{"formula": "low-density amorphous InGaZnO₄ (5.53 g/cm³)", "case": "O atom (bonded to 1 Ga and 3 Zn; 3.66 Å from the defect) at an O vacancy holding two H (charge 0; as two H on metals; the missing O was bonded to 1 Ga and 2 Zn; nearest metals Zn at 1.7 Å, Ga at 2.2 Å, Zn at 2.6 Å, Zn at 3.3 Å and Ga at 3.7 Å)", "xc": "r²SCAN", "remark": "not checked against measurements; a learned potential made the glass; includes a lasting rearrangement of the glass; with the core hole its sign may differ", "initial-state O 1s binding-energy shift (relative to its element's mean in the defect-free film) [eV]": 0.44, "initial-state O 1s binding-energy shift (relative to the same atom without the defect) [eV]": -0.06}
{"formula": "a-In–Ga–Zn–O with cation ratio In:Ga:Zn = 10:1:1", "case": "O atom (neighbours Ga at 1.81 Å (which has 4 O), In at 2.18 Å (7 O), In at 2.21 Å (6 O), In at 2.63 Å (5 O); 2.59 Å from the defect) at interstitial H (charge -1; as H on metal; nearest metals In at 1.9 Å, In at 2.0 Å, Ga at 2.8 Å, Ga at 3.0 Å and In at 3.1 Å)", "xc": "r²SCAN", "remark": "not checked against measurements; a learned potential made the glass; usually not the lowest form at this charge; without the cell's charged background, about 0.2 eV higher per unit of positive charge; with the core hole its sign may differ", "initial-state O 1s binding-energy shift (relative to its element's mean in the defect-free film) [eV]": -0.07, "initial-state O 1s binding-energy shift (relative to the same atom without the defect) [eV]": -0.47}